Computed values

RPBE on rescaled r2SCAN geometries gives decohesion at a (100) layer of lithium atoms substituting for copper in cubic Cu (Fm-3m) (Γ_Li = 3.92 nm⁻² (1 per 4 primitive 2D cells), cell charge q = 0, cleaved between atomic planes spaced by 1.79 Å) (remark: not checked against measurements) a relaxed work of separation W_sep (both surfaces combined) of 2.25 J m-2.